Relaxed structures from a DFT study of these cases:
- the reaction Sn* + DME(g) → Sn(DME)* (DME = 1,2-dimethoxyethane) at a top Sn atom (originally bonded to 6 F) on SnF4(001)
- the reaction Sn(DME)* + 4 F* → Sn vacancy + SnF4(DME)(g) (DME = 1,2-dimethoxyethane) at a top Sn atom (originally bonded to 6 F) on SnF4(001)
- the reaction Sn* + 4 F* → Sn vacancy + SnF4(g) at a top Sn atom (originally bonded to 6 F) on SnF4(001)
- the reaction Sn* + 4 F* + DME(g) → Sn vacancy + SnF4(DME)(g) (DME = 1,2-dimethoxyethane) at a top Sn atom (originally bonded to 6 F) on SnF4(001)
- the etch reaction SnF4(s) + DME(g) → SnF4(DME)(g) (DME = 1,2-dimethoxyethane) of bulk SnF4 (I4/mmm)
- a top Sn atom (originally bonded to 6 F) carrying 1 DME (DME = 1,2-dimethoxyethane) on SnF4(001)

They can include metastable forms and reference structures, such as a clean host or a free molecule. Learned potentials proposed many of the starting structures, and made any amorphous part.

A slab (C4F120H10O2Sn30), relaxed in r2SCAN+rVV10 with the first 40 atoms held:
166
Lattice="12.8433 0 0 0.0001 12.8432 0 0 0 30" pbc="T T F"
F 6.421 -0.001 6
F 2.568 1.284 6
F 11.558 2.568 6
F 7.705 3.852 6
F 3.853 5.136 6
F 0 6.421 6
F 8.99 7.705 6
F 5.137 8.99 6
F 1.284 10.274 6
F 10.274 11.558 6
Sn 6.421 -0.001 7.871
F 4.495 0.642 7.851
F 10.916 0.641 7.852
Sn 2.568 1.284 7.872
F 0.641 1.926 7.852
F 7.064 1.926 7.851
Sn 11.558 2.568 7.872
F 3.21 3.21 7.852
F 9.632 3.211 7.852
Sn 7.705 3.852 7.872
F 5.779 4.495 7.852
F 12.201 4.494 7.852
Sn 3.852 5.137 7.872
F 1.926 5.779 7.852
F 8.348 5.779 7.852
Sn -0.001 6.421 7.871
F 4.495 7.063 7.851
F 10.916 7.063 7.852
Sn 8.99 7.705 7.872
F 0.642 8.347 7.852
F 7.063 8.348 7.852
Sn 5.137 8.989 7.872
F 3.21 9.632 7.852
F 9.633 9.632 7.852
Sn 1.284 10.274 7.872
F 5.779 10.916 7.852
F 12.201 10.916 7.852
Sn 10.274 11.558 7.872
F 1.927 12.2 7.852
F 8.348 12.2 7.852
F 0.002 0.002 9.826
F 6.418 0 9.76
F 2.569 1.285 9.761
F 8.993 1.282 9.809
F 5.134 2.562 9.805
F 11.565 2.567 9.762
F 1.288 3.85 9.83
F 7.708 3.849 9.761
F 3.853 5.133 9.761
F 10.277 5.137 9.818
F -0.001 6.42 9.761
F 6.424 6.43 9.809
F 2.56 7.69 9.816
F 8.991 7.706 9.762
F 5.135 8.992 9.761
F 11.561 8.99 9.819
F 1.28 10.277 9.761
F 7.706 10.273 9.806
F 3.848 11.568 9.796
F 10.27 11.56 9.762
Sn -0.001 0 11.717
F 4.483 0.644 11.707
F 10.919 0.644 11.7
Sn 8.993 1.283 11.699
F 0.681 1.913 11.738
F 7.063 1.907 11.701
Sn 5.14 2.567 11.694
F 3.21 3.191 11.726
F 9.652 3.205 11.706
Sn 1.288 3.852 11.72
F 5.784 4.497 11.676
F 12.203 4.489 11.711
Sn 10.278 5.136 11.708
F 1.934 5.778 11.719
F 8.351 5.776 11.704
Sn 6.422 6.419 11.699
F 4.496 7.065 11.715
F 10.922 7.062 11.71
Sn 2.567 7.705 11.707
F 7.051 8.349 11.707
F 0.638 8.353 11.723
Sn 11.555 8.991 11.709
F 3.194 9.629 11.664
F 9.628 9.634 11.699
Sn 7.702 10.274 11.696
F 5.781 10.931 11.695
F 12.191 10.919 11.715
Sn 3.849 11.555 11.684
F 1.93 12.221 11.719
F 8.314 12.211 11.714
F 12.823 0.002 13.604
F 9.008 1.277 13.586
F 5.189 2.638 13.577
F 7.762 3.811 13.64
F 1.292 3.859 13.606
F 10.287 5.138 13.598
F 6.429 6.404 13.589
F 2.569 7.733 13.596
F 11.531 8.996 13.599
F 7.694 10.27 13.583
F 3.822 11.462 13.563
F 11.641 2.553 13.695
F 3.863 5.124 13.688
F 0.012 6.411 13.678
F 8.982 7.697 13.65
F 5.107 9.028 13.682
F 1.239 10.337 13.7
F 10.193 11.58 13.66
F 6.19 0.07 13.776
F 2.826 1.202 13.882
Sn 7.792 3.783 15.526
Sn 8.965 7.69 15.537
Sn 10.11 11.61 15.544
F 10.899 0.643 15.599
F 7.361 1.804 15.646
Sn 11.713 2.527 15.581
F 9.758 3.245 15.602
F 5.839 4.441 15.564
F 12.285 4.489 15.632
Sn 3.89 5.106 15.575
F 8.37 5.742 15.584
F 1.979 5.866 15.641
Sn 0.024 6.441 15.565
F 4.487 7.073 15.576
F 10.909 7.066 15.585
F 7.016 8.284 15.575
F 0.614 8.387 15.55
Sn 5.092 9.023 15.567
F 9.533 9.651 15.591
Sn 1.189 10.35 15.585
F 12.046 10.903 15.634
F 8.161 12.223 15.597
Sn 6.141 0.091 15.664
F 0.787 1.893 15.664
F 2.993 3.302 15.691
F 3.161 9.691 15.652
F 6.02 10.843 15.682
F 1.65 12.298 15.743
Sn 2.825 1.212 15.771
F 4.149 12.408 15.886
F 4.92 1.731 15.986
F 7.739 3.809 17.413
F 12.836 6.48 17.441
F 8.955 7.715 17.417
F 5.145 8.95 17.45
F 10.034 11.621 17.43
F 11.633 2.514 17.458
F 4 5.145 17.452
F 1.149 10.218 17.462
F 2.688 1.265 17.647
O 6.593 0.097 17.692
H 7.032 10.936 17.669
H 6.355 2.13 17.973
C 6.884 11.694 18.431
C 6.203 1.224 18.546
O 4.55 11.526 18.646
H 5.164 1.097 18.841
H 2.536 11.461 18.854
H 7.82 11.863 18.963
H 6.881 1.214 19.397
C 3.413 11.168 19.421
C 5.744 11.344 19.353
H 3.391 10.088 19.596
H 5.888 10.3 19.666
H 5.754 11.967 20.26
H 3.422 11.696 20.382

A slab (C4F120H10O2Sn30), relaxed in r2SCAN+rVV10 with the first 40 atoms held:
166
Lattice="12.8433 0 0 0.0001 12.8432 0 0 0 30" pbc="T T F"
F 6.421 -0.001 6
F 2.568 1.284 6
F 11.558 2.568 6
F 7.705 3.852 6
F 3.853 5.136 6
F 0 6.421 6
F 8.99 7.705 6
F 5.137 8.99 6
F 1.284 10.274 6
F 10.274 11.558 6
Sn 6.421 -0.001 7.871
F 4.495 0.642 7.851
F 10.916 0.641 7.852
Sn 2.568 1.284 7.872
F 0.641 1.926 7.852
F 7.064 1.926 7.851
Sn 11.558 2.568 7.872
F 3.21 3.21 7.852
F 9.632 3.211 7.852
Sn 7.705 3.852 7.872
F 5.779 4.495 7.852
F 12.201 4.494 7.852
Sn 3.852 5.137 7.872
F 1.926 5.779 7.852
F 8.348 5.779 7.852
Sn -0.001 6.421 7.871
F 4.495 7.063 7.851
F 10.916 7.063 7.852
Sn 8.99 7.705 7.872
F 0.642 8.347 7.852
F 7.063 8.348 7.852
Sn 5.137 8.989 7.872
F 3.21 9.632 7.852
F 9.633 9.632 7.852
Sn 1.284 10.274 7.872
F 5.779 10.916 7.852
F 12.201 10.916 7.852
Sn 10.274 11.558 7.872
F 1.927 12.2 7.852
F 8.348 12.2 7.852
F 0.003 0.001 9.826
F 6.418 0 9.761
F 2.569 1.285 9.761
F 8.993 1.282 9.807
F 5.134 2.562 9.803
F 11.565 2.566 9.762
F 1.288 3.849 9.829
F 7.708 3.849 9.762
F 3.853 5.133 9.762
F 10.278 5.136 9.818
F -0.001 6.42 9.762
F 6.424 6.43 9.808
F 2.561 7.689 9.816
F 8.991 7.706 9.762
F 5.135 8.992 9.761
F 11.561 8.99 9.819
F 1.28 10.277 9.762
F 7.706 10.272 9.805
F 3.848 11.567 9.797
F 10.27 11.559 9.762
Sn 0 -0.001 11.717
F 4.483 0.643 11.708
F 10.919 0.644 11.699
Sn 8.993 1.282 11.697
F 0.681 1.913 11.739
F 7.063 1.906 11.701
Sn 5.14 2.566 11.692
F 3.21 3.19 11.725
F 9.652 3.204 11.706
Sn 1.288 3.852 11.719
F 5.785 4.496 11.675
F 12.203 4.489 11.712
Sn 10.278 5.135 11.708
F 1.934 5.778 11.72
F 8.351 5.775 11.704
Sn 6.422 6.418 11.698
F 4.496 7.065 11.716
F 10.922 7.061 11.71
Sn 2.567 7.705 11.706
F 7.051 8.349 11.707
F 0.639 8.352 11.722
Sn 11.556 8.99 11.709
F 3.195 9.629 11.665
F 9.629 9.634 11.699
Sn 7.702 10.273 11.694
F 5.781 10.929 11.695
F 12.191 10.918 11.716
Sn 3.849 11.555 11.686
F 1.93 12.222 11.721
F 8.313 12.21 11.712
F 12.821 0.001 13.604
F 9.008 1.275 13.584
F 5.19 2.638 13.575
F 7.765 3.812 13.638
F 1.292 3.859 13.605
F 10.288 5.137 13.597
F 6.429 6.403 13.588
F 2.569 7.733 13.596
F 8.983 7.694 13.649
F 11.532 8.995 13.598
F 7.695 10.27 13.581
F 3.823 11.461 13.565
F 11.639 2.55 13.696
F 3.862 5.122 13.686
F 0.013 6.412 13.678
F 5.107 9.028 13.683
F 1.241 10.335 13.7
F 10.194 11.582 13.657
F 6.189 0.066 13.774
F 2.828 1.199 13.882
Sn 7.791 3.782 15.524
Sn 8.965 7.689 15.535
Sn 10.111 11.608 15.541
F 10.893 0.643 15.606
F 7.359 1.803 15.641
Sn 11.712 2.526 15.583
F 9.758 3.245 15.603
F 5.839 4.44 15.56
F 12.286 4.487 15.632
Sn 3.89 5.104 15.573
F 8.369 5.742 15.584
F 1.98 5.866 15.642
Sn 0.025 6.44 15.566
F 4.488 7.07 15.574
F 10.91 7.065 15.586
F 7.017 8.282 15.574
F 0.614 8.386 15.554
Sn 5.093 9.021 15.568
F 9.535 9.65 15.586
Sn 1.19 10.349 15.585
F 12.048 10.903 15.631
F 8.162 12.221 15.598
Sn 6.14 0.09 15.662
F 0.786 1.891 15.663
F 2.99 3.301 15.69
F 3.162 9.69 15.656
F 6.02 10.84 15.687
F 1.652 12.297 15.74
Sn 2.825 1.211 15.771
F 4.151 12.405 15.894
F 4.918 1.731 15.98
F 7.735 3.807 17.411
F 4.003 5.141 17.45
F 12.837 6.477 17.442
F 8.956 7.717 17.415
F 10.038 11.616 17.427
F 11.634 2.513 17.459
F 5.145 8.942 17.45
F 1.148 10.222 17.462
F 2.689 1.264 17.647
O 6.594 0.106 17.687
H 7.064 10.955 17.658
H 6.336 2.137 17.972
C 6.915 11.71 18.422
C 6.191 1.228 18.542
O 4.587 11.5 18.664
H 5.153 1.09 18.835
H 2.578 11.345 18.881
H 7.857 11.893 18.94
H 6.868 1.223 19.394
C 3.471 11.072 19.434
C 5.793 11.34 19.357
H 3.497 9.987 19.576
H 5.958 10.297 19.665
H 5.802 11.96 20.266
H 3.465 11.571 20.411

A slab (C4F120H10O2Sn30), relaxed in r2SCAN+rVV10 with the first 40 atoms held:
166
Lattice="12.8433 0 0 0.0001 12.8432 0 0 0 30" pbc="T T F"
F 6.421 -0.001 6
F 2.568 1.284 6
F 11.558 2.568 6
F 7.705 3.852 6
F 3.853 5.136 6
F 0 6.421 6
F 8.99 7.705 6
F 5.137 8.99 6
F 1.284 10.274 6
F 10.274 11.558 6
Sn 6.421 -0.001 7.871
F 4.495 0.642 7.851
F 10.916 0.641 7.852
Sn 2.568 1.284 7.872
F 0.641 1.926 7.852
F 7.064 1.926 7.851
Sn 11.558 2.568 7.872
F 3.21 3.21 7.852
F 9.632 3.211 7.852
Sn 7.705 3.852 7.872
F 5.779 4.495 7.852
F 12.201 4.494 7.852
Sn 3.852 5.137 7.872
F 1.926 5.779 7.852
F 8.348 5.779 7.852
Sn -0.001 6.421 7.871
F 4.495 7.063 7.851
F 10.916 7.063 7.852
Sn 8.99 7.705 7.872
F 0.642 8.347 7.852
F 7.063 8.348 7.852
Sn 5.137 8.989 7.872
F 3.21 9.632 7.852
F 9.633 9.632 7.852
Sn 1.284 10.274 7.872
F 5.779 10.916 7.852
F 12.201 10.916 7.852
Sn 10.274 11.558 7.872
F 1.927 12.2 7.852
F 8.348 12.2 7.852
F 6.42 0.004 9.761
F 2.564 1.289 9.761
F 8.996 1.291 9.801
F 5.133 2.588 9.793
F 11.554 2.571 9.762
F 1.29 3.859 9.824
F 7.704 3.853 9.761
F 3.854 5.14 9.761
F 10.271 5.135 9.824
F 0.004 6.42 9.762
F 6.421 6.41 9.823
F 2.569 7.7 9.832
F 8.993 7.699 9.761
F 5.136 8.982 9.761
F 11.559 8.987 9.826
F 1.282 10.272 9.762
F 7.714 10.275 9.809
F 3.84 11.542 9.796
F 10.278 11.559 9.761
F 0 12.841 9.814
F 4.477 0.64 11.64
Sn 12.84 0.001 11.704
F 10.913 0.643 11.704
Sn 8.987 1.283 11.69
F 0.628 1.929 11.702
F 7.069 1.95 11.687
Sn 5.134 2.568 11.682
F 3.218 3.24 11.721
F 9.598 3.218 11.731
Sn 1.283 3.854 11.714
F 5.774 4.495 11.727
F 12.203 4.5 11.699
Sn 10.277 5.135 11.714
F 1.965 5.768 11.746
F 8.346 5.758 11.728
Sn 6.425 6.421 11.713
F 4.495 7.052 11.731
F 10.926 7.062 11.722
Sn 2.571 7.706 11.722
F 0.643 8.343 11.715
F 7.075 8.351 11.682
Sn 11.561 8.988 11.717
F 3.222 9.633 11.714
F 9.631 9.623 11.717
Sn 7.706 10.272 11.701
F 5.774 10.899 11.685
F 12.196 10.918 11.711
Sn 3.852 11.559 11.686
F 1.922 12.199 11.709
F 8.352 12.195 11.679
F 2.514 1.33 13.64
F 8.959 1.252 13.576
F 5.11 2.436 13.561
F 1.257 3.843 13.6
F 10.297 5.133 13.6
F 6.47 6.523 13.592
F 2.587 7.733 13.608
F 11.576 9.007 13.606
F 7.696 10.279 13.593
F 3.871 11.591 13.576
F 6.42 12.81 13.558
F 12.818 12.838 13.593
F 11.496 2.586 13.672
F 0.08 6.413 13.699
F 9.031 7.694 13.7
F 5.179 9.011 13.719
F 1.303 10.277 13.666
F 10.222 11.531 13.673
F 7.437 3.919 13.852
F 4.124 5.071 13.886
Sn 6.375 0.03 15.441
F 4.462 0.672 15.529
Sn 2.461 1.382 15.525
F 1.916 12.25 15.539
F 10.794 0.651 15.556
F 7.283 1.774 15.643
F 0.494 1.885 15.631
Sn 11.382 2.621 15.557
F 9.46 3.217 15.587
F 12.193 4.492 15.621
F 2.072 5.754 15.626
Sn 0.161 6.378 15.587
F 11.057 7.107 15.601
Sn 9.081 7.618 15.585
F 7.125 8.321 15.649
F 0.739 8.355 15.631
Sn 5.177 8.951 15.604
F 9.65 9.603 15.646
F 3.28 9.755 15.636
Sn 1.314 10.299 15.553
F 12.198 10.919 15.588
F 5.754 10.969 15.633
Sn 10.25 11.535 15.558
F 8.257 12.112 15.645
F 2.913 3.316 15.669
Sn 7.422 3.952 15.742
F 8.642 5.66 15.68
F 4.254 7.184 15.725
Sn 4.122 5.061 15.778
F 5.405 3.393 15.926
F 6.161 5.596 15.98
F 2.595 1.228 17.401
F 11.387 2.558 17.436
F 1.315 10.374 17.431
F 10.293 11.634 17.437
O 6.226 0.123 17.51
F 0.101 6.396 17.462
F 9.091 7.655 17.465
F 5.247 9.09 17.483
H 8.209 0.637 17.628
F 7.666 3.713 17.595
F 3.879 5.122 17.637
H 4.253 12.363 17.564
C 5.099 12.376 18.24
C 7.409 0.444 18.336
O 7.693 10.95 18.531
H 5.375 11.372 18.549
H 7.77 8.939 18.778
H 7.177 1.364 18.874
H 4.876 0.193 19.075
C 7.747 12.147 19.258
C 7.991 9.829 19.355
H 9.048 9.831 19.638
H 8.753 12.344 19.658
H 7.056 12.107 20.113
H 7.37 9.843 20.259

A molecule (C4F4H10O2Sn), relaxed in r2SCAN+rVV10:
21
C4F4H10O2Sn
Sn 0.925 -0.621 1.216
F 1.28 0.225 2.897
F 1.827 -2.309 1.187
F 2.24 0.361 0.205
F -0.813 -1.318 1.672
O -0.294 1.205 0.616
C 0.236 2.465 1.081
C -0.525 1.196 -0.8
C -0.97 -0.191 -1.171
O 0.109 -1.083 -0.857
C -0.236 -2.467 -1.077
H 0.388 2.355 2.15
H 1.185 2.669 0.585
H -0.497 3.244 0.87
H 0.403 1.461 -1.316
H -1.309 1.921 -1.037
H -1.855 -0.485 -0.598
H -1.178 -0.248 -2.243
H -1.088 -2.736 -0.453
H 0.636 -3.047 -0.791
H -0.463 -2.6 -2.135
